{"compound": "CO adsorbed on Al/Cu-terminated η2-CuAl(001) (axes b < c < a)", "method": "rev-vdW-DF2", "ΔE_ZPE,ads [eV]": 0.05, "net adsorbate charge (Bader partitioning of the electron density) [e]": -0.43, "adsorption-induced work function shift Δφ for a surface area of 1.23 nm² per adsorbate [eV]": 0.07, "ω_max of the adsorbate (harmonic) [cm-1]": 1973}